Calculated properties

r2SCAN run on amorphous InGaZnO4, In atom (neighbours O at 2.02, 2.11, 2.11, 2.18 and 2.34 Å; nearest metal Ga at 2.90 Å; 2.34 Å from the defect) at an O vacancy (charge +1; the missing O was bonded to 3 In and 1 Zn; nearest metals Zn at 1.8 Å, In at 2.0 Å, In at 2.3 Å, In at 2.5 Å and Ga at 3.6 Å) (remark: not checked against measurements; a learned potential made the glass; this method's Ga and In couplings were 30 to 70% too small in two measured radicals; the isotropic part lacks core polarization; this form is never the stable one in HSE06) finished: a_iso(¹¹⁵In) = 265 MHz, ¹¹⁵In hyperfine coupling tensor principal component (smallest in magnitude) = 250 MHz, principal value of A(¹¹⁵In) with the second-largest magnitude = 251 MHz, principal value of A(¹¹⁵In) with the largest magnitude = 294 MHz